Calculated properties

4H-SiC in P63mc, vanadium (V, which isn't a vacancy) on Si's site next to a vacancy of Si, on the hexagonal site of Si and the quasi-cubic site of Si, net spin 1 μB at charge -2 and 0 μB at charge -3 by r2SCAN (remark: the spin is unsure; may be a broken-symmetry spin state) => ΔQ in the one-dimensional configuration coordinate diagram (-2/-3) 1.05 amu^½ Å, largest atomic displacement between the -2 and -3 charge states 0.11 angstrom
alpha-quartz SiO2 in P3221, trigonal, complex of a C dopant on an O site and an As dopant on a Si site, total magnetic moment 0 μB for q = -1 and 1 μB for q = -2, metastable configuration at q = -1 by r2SCAN (remark: it has rearranged away from the named sites; one charge is never the lowest (negative U); the pair isn't bound at some charges) => ΔQ in the one-dimensional configuration coordinate diagram (-1/-2) 5.51 amu^½ Å, largest atomic displacement between the -1 and -2 charge states 0.46 angstrom
alpha-Al2O3 in R-3c, rhombohedral, Sn dopant on an Al site, net spin moment: 0 μB for charge +1, 1 μB for charge 0 by r2SCAN (remark: one charge is never the lowest (negative U)) => ΔQ in the one-dimensional configuration coordinate diagram (+1/0) 2.55 amu^½ Å, largest atomic displacement between the +1 and 0 charge states 0.19 angstrom
baddeleyite (ZrO2), C dopant on an O site, O site type: 4 × Zr at mean 2.21 Å, spin polarization 1 μB at q = -1 and 0 μB at q = -2 by DD-r²SCAN (remark: one charge is never the lowest (negative U)) => ΔQ in the one-dimensional configuration coordinate diagram (-1/-2) 1.91 amu^½ Å, largest atomic displacement between the -1 and -2 charge states 0.11 angstrom
diamond cubic Si in Fd-3m, As on Si's site next to interstitial N, net spin 1 μB at charge +1 and 0 μB at charge 0 by DD-r²SCAN (remark: one charge is never the lowest (negative U)) => ΔQ in the one-dimensional configuration coordinate diagram (+1/0) 2.34 amu^½ Å, largest atomic displacement between the +1 and 0 charge states 0.16 angstrom
AlN, Mn dopant on an Al site, net spin moment: 3 μB for charge +1, 4 μB for charge 0 by r2SCAN => ΔQ in the one-dimensional configuration coordinate diagram (+1/0) 0.99 amu^½ Å, largest atomic displacement between the +1 and 0 charge states 0.13 angstrom
baddeleyite-type HfO2, complex of a W dopant on a Hf site and a Si dopant on a Hf site, net spin moment: 1 μB for charge +3, 0 μB for charge +2 by HISS (remark: the same atoms are lower as another defect) => ΔQ in the one-dimensional configuration coordinate diagram (+3/+2) 3.50 amu^½ Å, largest atomic displacement between the +3 and +2 charge states 0.19 angstrom
beta-Si3N4, complex of O at an interstitial site and O at an interstitial site, total magnetic moment 0 μB for q = 0 and 1 μB for q = -1, metastable configuration at q = 0 by HSE06 => ΔQ in the one-dimensional configuration coordinate diagram (0/-1) 2.06 amu^½ Å, largest atomic displacement between the 0 and -1 charge states 0.28 angstrom